Within HSE06 hybrid DFT, free-standing ML InSe containing one (NH)_Se center (remark: such sites, shapes and spins missed their lab check) is found to have a total spin magnetization for charge state +1 of 1 μ_B and a total spin magnetization for charge state 0 of 0.0 μ_B.